First-principles data

According to SG4, POF in P21 (+3.6% uniaxial strain along [001], other dimensions held) (remark: doubtful) has an orientationally averaged effective hole mass (harmonic average) of 1.343 m₀.
According to optPBE-vdW, orthorhombic Al2SiO5 in Pnnm (applied [100]–[001] shear of +5.4%) has an orientationally averaged effective hole mass (harmonic average) of 3.381 m₀.